r2SCAN meta-GGA run on In(SH)S in Pmn2_1 finished: largest coupling of a longitudinal thickness vibration = 8.2 %, largest longitudinal piezoelectric strain coefficient = 16.8 pC/N, largest longitudinal piezoelectric stress coefficient = 1.05 C/m², largest transverse coefficient e31,f of a clamped film = 0.67 C/m², largest longitudinal piezoelectric voltage coefficient = 94.3 mV m/N, largest harvesting figure e31,f²/ε = 3.6 GPa
r2SCAN+rVV10 run on cuprous phosphide in P6_3/mmc finished: density = 7.47 g/cm³, energy above competing phases = 79 meV/atom, cohesive energy = 4.00 eV/atom, states at Fermi level = 0.07 per eV per atom; vs expt.: Cu3P (P63cm): density = 7.15 g/cm³
r2SCAN meta-GGA run on KNaH2 in R-3m finished: density = 1.48 g/cm³, energy above competing phases = 36 meV/atom
an optimally tuned hybrid with spin-orbit coupling run on Cu2BeSiS4 in I-42m finished: calculated band gap = 2.96 eV